Calculated properties

| compound | symmetry | method | calculated band gap [eV] |
|---|---|---|---|
| TlCu₄Mg₈Al₃Se₁₆ | P4̄m2 | r2SCANh | 1.69 |